compound & measured & theory & result \\
\hline
tetragonal CsPb2Br5 & - & BLYP & ΔH_f -1.2 eV atom⁻¹ \\
C1b MnNiSb & saturation moment per atom = 1.28 μB (C1b) & revTPSS & net spin moment 1.3 Bohr magnetons per atom \\